DFT results

Sr3P2O2S6 [C2/m, monoclinic] | a calculation of effective masses (r2SCAN on HSE06's structure, without spin-orbit coupling) | holes' distance to the next band at their edge: 1.09 eV